Relaxed structures from a DFT study of randomly placed Ti atoms on Al sites in IrAl (Pm-3m); 6.1 per 100 lattice sites, or 12% of the Al sites

They can include metastable forms, forms that only their symmetry keeps from distorting, and reference structures, such as a clean host or a free molecule. Many lattices were held, and may come from another functional. Learned potentials proposed many of the starting structures, and made any amorphous part.

A periodic cell (93 Al, 106 Ir and 13 Ti atoms), relaxed in PBEsol with the lattice free:
212
Lattice="-0.0007 -12.5421 5.8922 2.9443 -6.2692 -11.781 14.7257 3.1363 2.9455" pbc="T T T"
Ti 4.402 -7.839 -10.313
Al 10.31 -4.716 -10.298
Ir 2.942 -12.52 -8.833
Ir 2.935 -9.426 -8.832
Ir 5.888 -9.383 -8.831
Ir 2.929 -6.281 -8.822
Ir 5.878 -6.271 -8.819
Ir 8.84 -6.28 -8.828
Ir 11.784 -6.288 -8.844
Al 4.404 -10.955 -7.357
Al 10.324 -10.944 -7.358
Al 4.393 -7.85 -7.354
Al 7.361 -7.834 -7.362
Al 10.329 -7.84 -7.366
Al 13.256 -7.838 -7.368
Al 4.393 -4.712 -7.36
Al 7.366 -4.715 -7.364
Al 10.326 -4.722 -7.365
Al 13.252 -4.718 -7.367
Al 16.186 -4.717 -7.366
Ti 4.426 -14.088 -7.349
Al 7.37 -10.934 -7.35
Ir 2.938 -15.667 -5.89
Ir 5.894 -15.72 -5.891
Ir 2.943 -12.513 -5.876
Ir 5.895 -12.489 -5.886
Ir 8.833 -12.49 -5.887
Ir 11.786 -12.505 -5.876
Ir 2.933 -9.408 -5.882
Ir 5.883 -9.391 -5.892
Ir 8.844 -9.381 -5.89
Ir 11.793 -9.387 -5.886
Ir 14.729 -9.388 -5.891
Ir 2.936 -6.28 -5.89
Ir 5.874 -6.296 -5.893
Ir 8.841 -6.301 -5.897
Ir 11.782 -6.288 -5.897
Ir 14.724 -6.284 -5.892
Ir 8.834 -3.16 -5.892
Ir 11.782 -3.166 -5.891
Ir 14.719 -3.169 -5.885
Ir 2.944 -3.135 -5.895
Ir 5.887 -3.149 -5.894
Al 4.406 -17.256 -4.411
Al 7.36 -17.272 -4.401
Al 4.416 -14.105 -4.413
Ti 7.357 -14.118 -4.42
Al 10.308 -14.101 -4.402
Al 13.257 -14.104 -4.416
Al 4.413 -10.957 -4.41
Al 7.363 -10.941 -4.403
Al 10.315 -10.947 -4.415
Al 13.259 -10.943 -4.412
Al 16.188 -10.947 -4.404
Al 4.403 -7.849 -4.416
Al 7.35 -7.845 -4.422
Al 10.314 -7.839 -4.419
Al 13.265 -7.825 -4.422
Al 16.19 -7.836 -4.409
Ti 7.349 -4.759 -4.427
Al 1.469 -4.703 -4.423
Al 4.399 -4.711 -4.421
Al 10.313 -4.731 -4.424
Al 13.255 -4.731 -4.42
Al 16.193 -4.716 -4.413
Al 10.322 -1.586 -4.432
Al 13.262 -1.592 -4.42
Al 16.186 -1.563 -4.405
Ir 8.83 -3.176 -2.959
Ir 11.783 -3.181 -2.952
Ir 5.894 -3.144 -2.955
Ir 2.937 -15.664 -2.941
Ir 5.881 -15.697 -2.935
Ir 8.84 -15.701 -2.934
Ir 11.784 -15.693 -2.949
Ir 14.719 -15.7 -2.949
Ir 2.946 -12.532 -2.942
Ir 5.889 -12.519 -2.947
Ir 8.842 -12.522 -2.946
Ir 11.792 -12.526 -2.945
Ir 14.714 -12.517 -2.94
Ir 2.938 -9.401 -2.941
Ir 5.885 -9.403 -2.939
Ir 8.839 -9.38 -2.942
Ir 11.794 -9.367 -2.943
Ir 14.725 -9.38 -2.937
Ir 2.939 -6.276 -2.947
Ir 5.877 -6.3 -2.936
Ir 8.835 -6.303 -2.943
Ir 11.783 -6.284 -2.947
Ir 14.726 -6.27 -2.939
Ir 14.722 -3.154 -2.948
Ir 2.945 -3.142 -2.947
Al 4.418 -14.106 -1.481
Al 7.368 -14.112 -1.481
Al 10.324 -14.111 -1.477
Al 13.241 -14.122 -1.472
Ti 16.173 -14.108 -1.463
Al 1.466 -10.976 -1.479
Al 4.403 -10.965 -1.475
Al 7.368 -10.966 -1.472
Al 13.261 -10.956 -1.464
Al 16.191 -10.962 -1.465
Ti 10.33 -10.942 -1.463
Al 1.471 -7.831 -1.478
Al 4.408 -7.846 -1.472
Al 7.36 -7.848 -1.469
Al 10.314 -7.832 -1.455
Al 13.263 -7.821 -1.464
Al 16.191 -7.829 -1.457
Al 1.466 -4.709 -1.488
Al 4.415 -4.707 -1.489
Al 7.363 -4.718 -1.477
Al 10.308 -4.727 -1.47
Al 13.257 -4.715 -1.475
Al 16.198 -4.7 -1.474
Al 1.457 -1.578 -1.495
Al 4.42 -1.562 -1.475
Al 7.374 -1.562 -1.485
Ti 10.323 -1.608 -1.473
Al 13.263 -1.585 -1.484
Ir 2.942 -12.558 -0.007
Ir 5.885 -12.54 -0.018
Ir 8.845 -12.538 -0.006
Ir 11.792 -12.546 0.01
Ir 14.713 -12.531 0.007
Ir 2.938 -9.409 -0.003
Ir 5.889 -9.417 0
Ir 8.833 -9.379 0.014
Ir 11.791 -9.36 0.012
Ir 14.72 -9.387 0.011
Ir 2.952 -6.257 0.001
Ir 5.881 -6.266 0.004
Ir 8.826 -6.27 0.004
Ir 11.785 -6.261 0.005
Ir 14.728 -6.254 0.004
Ir 8.829 -3.157 -0.006
Ir 11.787 -3.169 0.003
Ir 2.942 -3.121 -0.021
Ir 5.898 -3.11 -0.022
Ir 14.724 -3.145 -0.007
Ir 2.94 -0.007 -0.007
Ir 5.902 -0.007 -0.003
Ir 8.851 -0.009 -0.01
Ir 11.783 -0.022 -0.01
Ir 14.715 -0.021 -0.003
Al 1.463 -14.119 1.472
Al 4.405 -14.116 1.47
Ti 7.353 -14.103 1.459
Ti 1.459 -10.993 1.471
Al 4.418 -10.994 1.463
Al 7.362 -10.975 1.466
Al 10.322 -10.961 1.468
Al 13.246 -10.963 1.472
Al 16.192 -10.972 1.471
Ti 4.419 -7.855 1.483
Al 1.476 -7.826 1.48
Al 7.35 -7.821 1.483
Al 10.31 -7.81 1.481
Al 13.27 -7.802 1.481
Al 1.468 -4.695 1.469
Al 7.364 -4.693 1.475
Al 10.308 -4.702 1.469
Al 13.261 -4.699 1.478
Ti 4.427 -4.644 1.451
Al 7.368 -1.563 1.469
Al 10.309 -1.582 1.472
Al 13.253 -1.59 1.467
Al 4.422 -1.549 1.468
Al 10.311 1.55 1.476
Al 13.249 1.55 1.48
Ir 2.943 -12.566 2.949
Ir 11.782 -12.553 2.945
Ir 5.889 -12.544 2.943
Ir 8.855 -12.535 2.94
Ir 14.716 -12.546 2.941
Ir 8.836 -9.386 2.938
Ir 11.791 -9.364 2.938
Ir 14.716 -9.409 2.945
Ir 2.963 -6.224 2.95
Ir 5.882 -6.222 2.949
Ir 11.783 -6.238 2.949
Ir 5.899 -3.096 2.945
Ir 8.84 -3.131 2.94
Ir 11.78 -3.137 2.944
Ir 14.728 -3.132 2.944
Ir 11.781 -0.025 2.936
Ir 14.722 -0.028 2.936
Ir 14.709 3.125 2.938
Ir 2.948 -9.433 2.959
Ir 5.885 -9.437 2.959
Ir 8.837 -6.244 2.95
Ir 14.726 -6.242 2.95
Al 1.451 -10.99 4.42
Al 4.418 -10.997 4.422
Al 7.378 -10.984 4.414
Al 13.258 -10.977 4.416
Ti 10.332 -10.94 4.417
Al 4.422 -7.833 4.433
Ti 7.36 -7.825 4.436
Al 10.316 -7.817 4.429
Al 13.243 -7.821 4.422
Al 10.311 -4.687 4.422
Al 13.252 -4.686 4.422
Al 13.247 -1.57 4.41
Ir 5.891 -9.453 5.9
Ir 8.834 -9.401 5.904
Ir 11.786 -9.393 5.903
Ir 14.707 -9.419 5.898
Ir 11.783 -6.238 5.901
Ir 14.721 -6.248 5.895
Al 13.242 -7.819 7.366

A periodic cell (93 Al, 106 Ir and 13 Ti atoms), relaxed in PBEsol with the lattice free:
212
Lattice="-2.9461 11.7954 6.2719 2.9437 -5.8928 12.5333 14.7137 2.9446 0.0002" pbc="T T T"
Ir 14.703 2.969 0.032
Ti 10.307 1.484 1.547
Al 1.457 1.481 1.613
Al 4.405 1.489 1.609
Al 7.353 1.48 1.594
Al 10.302 4.446 1.579
Al 13.243 4.436 1.581
Al 7.346 4.457 1.605
Ir 2.937 -0.005 3.138
Ir 5.888 -0.009 3.125
Ir 11.779 2.942 3.115
Ir 14.709 2.937 3.129
Ir 8.828 2.955 3.121
Ir 11.778 5.894 3.138
Ir -0.01 2.953 3.172
Ir 2.94 2.956 3.179
Ir 5.883 2.956 3.157
Ir -0.011 5.926 3.208
Ir 2.933 5.929 3.222
Ir 5.876 5.918 3.188
Ir 8.827 5.905 3.151
Al 1.466 -1.506 4.676
Al 4.41 -1.506 4.651
Al 13.249 1.44 4.678
Al 1.466 1.463 4.688
Al 4.415 1.461 4.679
Al 7.372 1.457 4.665
Al 10.317 1.458 4.657
Al 1.459 4.427 4.725
Al 4.409 4.423 4.714
Al 7.354 4.417 4.687
Al 10.306 4.414 4.668
Al 13.248 4.398 4.689
Al -1.482 7.395 4.736
Al 7.359 7.38 4.707
Al 10.313 7.367 4.69
Al 13.237 7.369 4.706
Al 7.35 10.344 4.714
Al 10.311 10.334 4.696
Al 1.456 7.389 4.762
Al 4.41 7.376 4.765
Ir 2.95 -0.024 6.199
Ir 5.89 -0.029 6.175
Ir 8.851 -0.029 6.185
Ir 11.766 -0.028 6.233
Ir -0.009 2.93 6.24
Ir 2.937 2.931 6.23
Ir 5.892 2.925 6.209
Ir 8.843 2.929 6.196
Ir 11.776 2.928 6.21
Ir 14.721 2.921 6.22
Ir 5.895 5.885 6.243
Ir 8.835 5.881 6.215
Ir 11.773 5.874 6.221
Ir 11.775 8.843 6.241
Ir 8.836 8.851 6.227
Ir 8.834 11.804 6.244
Ir 14.727 -0.032 6.26
Ir -0.012 5.894 6.278
Ir 2.936 5.893 6.276
Ir -0.013 8.855 6.316
Ir 2.933 8.854 6.314
Ir 5.887 8.854 6.269
Ir 2.935 11.815 6.347
Ir 5.876 11.808 6.287
Ir 11.765 11.8 6.273
Ir -0.019 11.819 6.35
Al 1.495 -1.492 7.806
Al 4.431 -1.506 7.783
Ti 7.371 -1.483 7.774
Al 10.293 -1.495 7.831
Al 1.461 1.442 7.783
Al 4.422 1.445 7.758
Al 7.379 1.437 7.759
Al 10.302 1.459 7.805
Ti 13.237 1.455 7.818
Al 1.456 4.396 7.804
Al 4.421 4.395 7.78
Al 7.377 4.388 7.774
Al 10.311 4.392 7.8
Al 13.233 4.404 7.803
Ti 10.312 7.35 7.796
Al 13.247 7.342 7.806
Al 1.453 7.362 7.824
Al 4.42 7.358 7.811
Al 7.366 7.367 7.774
Al -1.487 10.326 7.845
Al 4.416 10.315 7.838
Al 7.373 10.313 7.808
Al 10.307 10.311 7.813
Al 13.229 10.304 7.827
Al 10.305 13.264 7.828
Al 1.46 10.326 7.858
Ir 2.955 0 9.329
Ir 5.894 -0.015 9.347
Ir 2.941 2.916 9.306
Ir 5.899 2.908 9.294
Ir 8.83 2.927 9.342
Ir 2.935 5.872 9.32
Ir 5.909 5.87 9.302
Ir 8.82 5.878 9.341
Ir 5.905 8.827 9.333
Ir 2.964 -2.945 9.383
Ir 5.891 -2.939 9.432
Ir 8.821 -0.007 9.397
Ir 11.755 0.009 9.432
Ir 14.72 -0.002 9.401
Ir 11.778 2.946 9.403
Ir 14.714 2.945 9.377
Ir -0.008 5.875 9.363
Ir 11.779 5.884 9.39
Ir 14.709 5.868 9.36
Ir -0.012 8.831 9.374
Ir 2.939 8.825 9.351
Ir 8.836 8.821 9.354
Ir 11.785 8.816 9.38
Ir 5.893 11.783 9.372
Ir 8.834 11.771 9.365
Ir 11.774 11.772 9.377
Ir 8.806 -2.929 9.468
Al 1.473 1.485 10.945
Al 4.416 1.472 10.937
Al 7.353 1.484 10.949
Al 1.465 4.391 10.922
Ti 4.428 4.386 10.882
Al 7.356 4.388 10.929
Al 1.463 7.339 10.912
Al 4.43 7.341 10.893
Al 7.368 7.347 10.913
Al 4.425 10.28 10.913
Al 7.363 10.287 10.924
Al 4.409 -4.389 11.012
Al 16.204 -1.452 10.97
Ti 1.489 -1.446 10.967
Al 4.411 -1.436 10.985
Ti 7.339 -1.431 11.03
Al 10.275 -1.429 11.022
Al 13.232 -1.444 10.988
Al 10.287 1.491 10.996
Al 13.242 1.484 10.988
Ti 10.277 4.422 10.963
Al 13.252 4.424 10.989
Al 10.298 7.351 10.966
Al 13.254 7.351 10.969
Ti 10.312 10.275 10.973
Al 13.254 10.283 10.958
Ir 2.95 8.811 12.44
Ir 14.717 -2.919 12.535
Ir 2.954 2.959 12.522
Ir 5.879 2.964 12.542
Ir 0.017 5.882 12.515
Ir 2.959 5.878 12.457
Ir 5.883 5.883 12.477
Ir 0.008 8.82 12.482
Ir 5.889 8.81 12.461
Ir 8.812 8.82 12.542
Ir 2.943 -2.924 12.579
Ir 5.867 -2.918 12.615
Ir 8.82 -2.914 12.627
Ir 11.758 -2.915 12.571
Ir 2.943 0.046 12.569
Ir 8.811 0.049 12.623
Ir 11.763 0.032 12.589
Ir 14.719 0.013 12.562
Ir 5.868 0.058 12.597
Ir 8.809 2.967 12.589
Ir 11.761 2.972 12.583
Ir 14.716 2.969 12.576
Ir 8.805 5.895 12.556
Ir 11.761 5.907 12.582
Ir 14.724 5.899 12.557
Ir 11.778 8.825 12.568
Al 1.477 1.509 14.139
Al 13.253 1.492 14.127
Al 16.183 1.505 14.129
Al 1.496 4.446 14.119
Al 13.252 4.452 14.136
Al 1.494 7.358 14.082
Ti 4.413 7.359 14.1
Al 7.323 7.377 14.14
Al 10.27 7.394 14.147
Al 13.271 7.39 14.134
Al 10.275 10.299 14.122
Al 13.265 10.308 14.106
Ti 4.398 -1.425 14.157
Al 7.342 -1.431 14.16
Al 4.4 1.527 14.168
Al 7.328 1.512 14.173
Al 10.292 1.506 14.153
Ti 4.41 4.422 14.155
Al 7.317 4.452 14.151
Ti 10.267 4.451 14.167
Ir 8.802 2.969 15.748
Ir 11.774 2.963 15.701
Ir 14.716 2.968 15.696
Ir 0.02 5.92 15.701
Ir 11.774 5.928 15.707
Ir 14.723 5.924 15.709
Ir 8.795 8.866 15.737
Ir 11.774 8.866 15.702
Ir 2.933 2.977 15.766
Ir 5.878 2.975 15.785
Ir 2.943 5.925 15.757
Ir 5.869 5.93 15.777
Ir 8.795 5.926 15.751
Al 7.336 4.446 17.3
Al 1.463 4.459 17.291
Al 4.396 4.461 17.316
Al 4.397 7.402 17.31
Al 7.334 7.414 17.312
Al 10.293 7.409 17.257
Al 13.253 7.407 17.252

A periodic cell (93 Al, 106 Ir and 13 Ti atoms), relaxed in PBEsol with the lattice free:
212
Lattice="-0.0024 -6.2678 11.7671 -8.8416 9.4062 5.8872 -11.7887 -9.4072 -2.9419" pbc="T T T"
Al -10.346 -7.83 -1.466
Al -13.233 -7.749 -1.476
Ir -11.822 -9.418 0
Ir -8.861 -6.257 -0.003
Ir -11.766 -6.151 -0.013
Ir -14.725 -6.145 -0.01
Ir -5.877 -3.21 -0.002
Ir -8.811 -3.112 0.008
Ir -0.023 -0.025 0.027
Ti -13.207 -7.753 1.453
Al -10.321 -7.828 1.461
Al -7.37 -4.752 1.468
Al -4.429 -4.818 1.479
Al -16.214 -4.641 1.471
Al -13.24 -4.612 1.469
Al -10.295 -4.648 1.48
Al -13.248 -1.551 1.47
Al -7.306 -1.555 1.465
Al -4.398 -1.578 1.458
Al -1.517 -1.608 1.466
Al -10.257 -1.534 1.476
Al -4.39 1.67 1.46
Ir -11.809 -9.383 2.924
Ir -8.882 -9.438 2.945
Ir -5.916 -6.366 2.944
Ir -8.851 -6.259 2.936
Ir -14.726 -6.163 2.934
Ir -11.771 -6.161 2.936
Ir -5.884 -3.204 2.91
Ir -2.955 -3.237 2.918
Ir -14.739 -3.096 2.948
Ir -11.761 -3.074 2.946
Ir -8.803 -3.112 2.934
Ir -14.761 -0.063 2.949
Ir -8.792 0.007 2.939
Ir -5.85 0.065 2.924
Ir -2.936 0.069 2.944
Ir -5.894 3.223 2.931
Ir -17.719 -3.158 2.952
Ir -17.727 -0.098 2.961
Ir -11.775 -0.038 2.951
Ir -8.831 3.092 2.952
Al -10.333 -10.975 4.418
Al -13.257 -10.942 4.393
Al -7.39 -7.869 4.412
Al -13.249 -7.765 4.387
Al -10.313 -7.8 4.396
Al -4.434 -4.757 4.397
Al -16.217 -4.667 4.421
Al -10.277 -4.651 4.411
Al -7.349 -4.723 4.399
Al -13.246 -4.637 4.415
Al -19.223 -1.635 4.422
Al -16.244 -1.612 4.44
Al -13.265 -1.579 4.429
Al -10.273 -1.56 4.415
Al -7.327 -1.555 4.384
Ti -4.432 -1.592 4.36
Ti -1.453 -1.606 4.378
Ti -16.28 1.509 4.423
Al -13.293 1.469 4.43
Al -10.3 1.5 4.421
Al -7.338 1.578 4.415
Ti -4.426 1.655 4.404
Ti -13.279 4.579 4.427
Al -10.34 4.607 4.427
Al -7.39 4.694 4.421
Ir -2.935 0.043 5.84
Ir -11.788 -12.506 5.889
Ir -8.842 -9.393 5.878
Ir -14.723 -9.326 5.852
Ir -11.779 -9.329 5.855
Ir -5.898 -6.305 5.888
Ir -14.73 -6.207 5.871
Ir -11.772 -6.195 5.867
Ir -8.829 -6.24 5.872
Ir -17.716 -3.184 5.899
Ir -2.946 -3.153 5.863
Ir -14.746 -3.135 5.903
Ir -11.773 -3.11 5.891
Ir -8.811 -3.108 5.877
Ir -5.892 -3.136 5.863
Ir -17.743 -0.082 5.891
Ir -14.767 -0.075 5.909
Ir -11.784 -0.061 5.904
Ir -8.809 -0.01 5.889
Ir -5.862 0.037 5.862
Ir -14.762 3.023 5.906
Ir -11.797 2.989 5.901
Ir -8.845 3.072 5.891
Ir -5.9 3.191 5.891
Ir -11.818 6.153 5.887
Ir -8.892 6.18 5.891
Al -13.238 -10.886 7.326
Al -10.317 -10.926 7.326
Al -16.212 -7.791 7.325
Al -13.244 -7.768 7.321
Al -10.284 -7.781 7.324
Al -10.293 -4.665 7.341
Al -7.354 -4.685 7.347
Al -7.341 -1.549 7.347
Al -4.4 -1.539 7.333
Al -4.401 1.623 7.338
Al -4.43 -7.85 7.384
Al -7.352 -7.832 7.353
Al -16.228 -4.703 7.368
Al -13.257 -4.681 7.357
Ti -4.418 -4.681 7.358
Al -1.47 -4.697 7.37
Al -19.198 -1.617 7.37
Al -16.256 -1.608 7.381
Al -13.271 -1.602 7.383
Al -10.294 -1.576 7.364
Al -16.269 1.505 7.369
Al -13.285 1.477 7.38
Al -10.31 1.499 7.375
Al -7.353 1.571 7.355
Al -10.338 4.594 7.36
Al -7.396 4.668 7.36
Ir -8.855 -12.509 8.824
Ir -11.768 -12.439 8.821
Ir -8.821 -9.373 8.812
Ir -14.733 -9.308 8.793
Ir -11.761 -9.297 8.799
Ir -17.698 -6.282 8.834
Ir -14.74 -6.249 8.817
Ir -11.768 -6.222 8.811
Ir -8.816 -6.218 8.817
Ir -5.876 -6.233 8.846
Ir -17.706 -3.178 8.849
Ir -14.754 -3.164 8.843
Ir -11.788 -3.144 8.836
Ir -8.825 -3.108 8.825
Ir -5.884 -3.067 8.815
Ir -2.93 -3.061 8.82
Ir -14.764 -0.065 8.847
Ir -8.836 -0.011 8.836
Ir -5.883 0.05 8.805
Ir -11.802 3.027 8.84
Ir -8.848 3.073 8.836
Ir -5.897 3.15 8.826
Ir -8.868 6.168 8.818
Ir -5.873 -9.447 8.85
Ir -2.942 -6.222 8.856
Ir -11.8 -0.062 8.855
Al -7.363 -10.997 10.3
Ti -13.239 -10.853 10.274
Al -10.282 -10.895 10.282
Al -16.225 -7.82 10.286
Al -13.248 -7.786 10.28
Al -10.275 -7.785 10.286
Ti -7.347 -7.833 10.312
Ti -4.374 -7.815 10.344
Al -19.173 -4.726 10.329
Al -16.239 -4.727 10.313
Al -13.278 -4.726 10.294
Al -10.291 -4.695 10.289
Al -7.328 -4.665 10.287
Al -4.408 -4.624 10.308
Al -1.467 -4.644 10.325
Al -16.23 -1.588 10.313
Al -13.288 -1.614 10.321
Al -10.322 -1.592 10.305
Al -7.356 -1.534 10.286
Al -4.405 -1.495 10.267
Al -13.284 1.516 10.32
Al -10.33 1.524 10.314
Al -7.371 1.572 10.294
Al -10.335 4.646 10.302
Al -7.39 4.673 10.311
Ir -14.74 -9.328 11.762
Ir -11.752 -9.306 11.766
Ir -17.714 -6.318 11.784
Ir -14.755 -6.29 11.769
Ir -11.771 -6.262 11.765
Ir -8.806 -6.222 11.771
Ir -5.866 -6.189 11.776
Ir -2.939 -6.181 11.793
Ir -14.758 -3.197 11.78
Ir -11.804 -3.207 11.768
Ir -17.692 -3.142 11.781
Ir -8.828 -3.133 11.76
Ir -5.882 -3.038 11.757
Ir -2.928 -3.01 11.755
Ir -11.797 -0.057 11.799
Ir -14.74 -0.044 11.789
Ir -8.857 -0.018 11.779
Ir -5.902 0.048 11.751
Ir -11.801 3.107 11.781
Ir -8.854 3.104 11.784
Ir -8.852 6.221 11.779
Al -16.256 -4.755 13.249
Al -13.285 -4.768 13.24
Al -10.294 -4.731 13.24
Al -7.337 -4.65 13.23
Al -16.214 -1.58 13.243
Al -13.283 -1.64 13.246
Ti -10.334 -1.648 13.246
Al -7.383 -1.54 13.233
Al -4.422 -1.478 13.219
Al -16.249 -7.852 13.251
Ti -19.173 -4.705 13.272
Ti -10.349 1.561 13.271
Al -7.401 1.559 13.255
Ir -11.803 -3.267 14.714
Ir -14.763 -3.232 14.707
Ir -11.809 -0.081 14.737
Ir -8.888 -0.046 14.717
Ir -5.924 0.02 14.708
Ir -8.869 3.126 14.744
Al -10.345 1.542 16.228
Al -7.434 1.529 16.201
